Simulation summary

At the r²SCAN on r²SCAN+rVV10 geometries level, a surface Mo atom (bonded to 10 Mo, and to 3 C of the adsorbate; 0.1 Å above the adsorbate-free surface's top heavy atom) beside intact adsorbed acetylacetone (enol) on bare Mo(110) (coverage 0.89 per nm²) shows a Bader charge on Mo in the ground state of 0.29 e and a QTAIM charge of Mo in the presence of the core hole, including the hole's charge of -0.16 e.